formula  space group  functional  remark  E_f [eV atom⁻¹]
SrLaIr2Ga2  P-3m1  SevenNet-0 (machine-learned potential)  -  -0.6
PdPt5AlIn  Immm  HSE06  -  -0.7
PdNiSn  P2_1/m  r2SCAN  -  -0.3
Pd5AgZn4  P4/mmm  SG4  doubtful: it includes the strain energy of another functional's geometry  -0.5
HfIrSb  P-42m  LDA  -  -0.7
Mo2PtSe6  C2/m  rev-vdW-DF2  -  -0.5
HfZrTiTe6  Cm  rev-vdW-DF2  -  -0.8
D03 V3Al  -  HSE06  doubtful: it includes the strain energy of another functional's geometry  -0.2
Sn3Ge3Se3STe2  Cm  r2SCAN  doubtful: it includes the strain energy of another functional's geometry  -0.2
Ti8Mo4Ni3Rh  Pm-3m  PBEsol  -  -0.4
SrCaS4  P4/nbm  PBEsol  -  -1.4
WRuNi2  I-4m2  r2SCAN  -  0.0